Q: What does GGA-PBEsol give for a neutral H interstitial in HfZrN2O [I4mm] (25-atom cell, from the pure elements)?
A: The formation energy is 1.38 eV.